Fe8Ni [I4/mmm], (100) slab, 8.4 Å thick layer by DFT (r2SCAN) -> mean nearest-neighbour distance 2.435 Å, film thickness (nucleus to nucleus) 7.140 Å, min. internuclear distance 2.394 Å
Ba3Ga2Si4 [C2/m], (110) surface, 7.9 Å film by DFT (r2SCAN) -> mean nearest-neighbour distance 2.716 Å, film thickness (nucleus to nucleus) 7.037 Å, min. internuclear distance 2.354 Å
TiNb2As [I-4], (100) surface, 10.2 Å film by DFT (r2SCAN) -> mean nearest-neighbour distance 2.584 Å, film thickness (nucleus to nucleus) 9.708 Å, min. internuclear distance 2.539 Å
FeB-type hafnium monosilicide, (001) slab, 10.4 Å thick layer by DFT (r2SCAN) -> mean nearest-neighbour distance 2.548 Å, film thickness (nucleus to nucleus) 9.451 Å, min. internuclear distance 2.403 Å
Y4InSe3 [I4/mmm], (100) slab, 5.8 Å thick layer by DFT (r2SCAN) -> mean nearest-neighbour distance 2.907 Å, film thickness (nucleus to nucleus) 3.874 Å, min. internuclear distance 2.864 Å
Ba4Mg5Y [P4/mmm], (110) slab, 5.8 Å thick layer by DFT (r2SCAN) -> mean nearest-neighbour distance 3.383 Å, film thickness (nucleus to nucleus) 3.624 Å, min. internuclear distance 3.062 Å
Ru2Ni2Cu3 [R3m], (11-20) surface, 3.9 Å film by DFT-PBEsol -> mean nearest-neighbour distance 2.391 Å, film thickness (nucleus to nucleus) 2.424 Å, min. internuclear distance 2.299 Å
TiCo3Al2 [Cmmm], (010) slab, 6.1 Å thick layer by DFT (r2SCAN) -> mean nearest-neighbour distance 2.437 Å, film thickness (nucleus to nucleus) 4.224 Å, min. internuclear distance 2.383 Å
BSi2As [I-42d], (110) slab, 3.6 Å thick layer by DFT (r2SCAN) -> mean nearest-neighbour distance 1.991 Å, film thickness (nucleus to nucleus) 2.466 Å, min. internuclear distance 1.873 Å
Zr3TiMo2N6 [C2/m], (110) surface, 8.9 Å film by DFT (r2SCAN) -> mean nearest-neighbour distance 2.070 Å, film thickness (nucleus to nucleus) 8.345 Å, min. internuclear distance 1.938 Å
BaMgPdAl [R3m], (11-20) slab, 6.7 Å thick layer by DFT (r2SCAN) -> mean nearest-neighbour distance 2.778 Å, film thickness (nucleus to nucleus) 5.010 Å, min. internuclear distance 2.461 Å
ordered Cs0.5K0.5CdSb [P-3m1], (11-20) slab, 4.8 Å thick layer by DFT (r2SCAN) -> mean nearest-neighbour distance 3.153 Å, film thickness (nucleus to nucleus) 5.128 Å, min. internuclear distance 2.800 Å